DFT results

Compound & System & Functional & Remark & E$_{t}$ − E$_{v}$ (0/-1), a-Si$_{4}$O$_{5}$N$_{2}$ [eV] & E$_{c}$ − E(0/-1), amorphous Si$_{4}$O$_{5}$N$_{2}$ [eV] \\
\hline
near-interface Fe interstitial in Si$_{4}$O$_{5}$N$_{2}$/Si(001) & 0.2 Å into the Si from interface 2, bonded to 1 N + 4 Si at charge +2, bonded to 1 N + 5 Si at charge -1 & HSE06 hybrid DFT & one site in one model; one charge is only metastable; includes a wider rearrangement of the stack; not converged with the cell's size & 4.19 & 1.81 \\